DFT results

Calculations on CePtBe (space group Pnma, No. 62) with r²SCAN (remark: the magnetic order is undecided) yield a max. atomic moment of 0.75 μ_B, a μ0M of 0.18 T, an abs(P(EF)) of 60 % and an energy by which FM order is favored over the best competing order of 1 meV per magnetic atom. With r2SCAN+U, we obtain for Sr2FeO3I (space group Cm) a V/N of 21 Å^3/atom. With GGA-PBEsol, we obtain for KMnO₂ (space group Pmn2₁, No. 31) a formation energy of -1.7 eV/atom. Calculations on Hg₃ZnI₄ (space group P1̄, No. 2) with r2SCAN+D4 yield a V/N of 36 Å^3/atom.